crystal & space group & system & functional & remark & result \\
\hline
InGa$_{3}$PSb$_{3}$ & Amm2 & - & PBEsol & - & volume 27.7 Å³ per atom \\
Cd$_{2}$OSe & I-42d & (110) slab, 5.9-Å-thick slab & r²SCAN+D4 & - & ionization energy 5.75 eV \\
ZrV9Mo2Si4 & P1 & far pair & PBEsol & - & density of states within about 0.4 eV of the Fermi level 1.076 states/eV per atom \\
Cu2O & Pn-3m & (311) surface, 6.4 Å film & HISS & doubtful: it includes the strain energy of another functional's geometry & surface energy 1.09 J/m² \\